Task: estimate the r²SCAN result for the vacancy–hydrogen complex (Vac_Ti–H_i) in tetragonal strontium titanate (charge state -3).
Answer: mean QTAIM charge q(Sr) of 2 atoms 3.1 Å from the centre of the defect 1.62 e, net atomic charge from Bader analysis for one Ti atom 3.4 Å from the center of the defect 2.28 e, mean QTAIM charge q(Sr) of 4 atoms 3.5 Å from the centre of the defect 1.62 e, net atomic charge from Bader analysis for one Ti atom 3.8 Å from the center of the defect 2.25 e, mean QTAIM charge q(Ti) of 3 atoms 3.9 Å from the centre of the defect 2.24 e and net atomic charge from Bader analysis for one Ti atom 4.4 Å from the center of the defect 2.24 e

Q: What does r2SCAN+rVV10 give for single Sr atom on defective monolayer h-BN (free-standing, single B vacancy) (where the atom settles on the sheet)?
A: The Bader effective charge of Sr, positive for electron loss is 1.54 e, the m_Hirshfeld(Sr) is 0.01 μ_B, the total spin moment of the cell is 1 μ_B and the shortest Sr–N interatomic distance is 2.27 Å.

Q: What does r2SCAN+rVV10 give for Sr adatom on free-standing graphene with a 21.8° tilt grain boundary of pentagon-heptagon pairs (where the atom settles on the sheet)?
A: The Bader effective charge of Sr, positive for electron loss is 1.52 e, the m_Hirshfeld(Sr) is 0.00 μ_B, the total spin moment of the cell is 0 μ_B and the shortest Sr–C interatomic distance is 2.60 Å.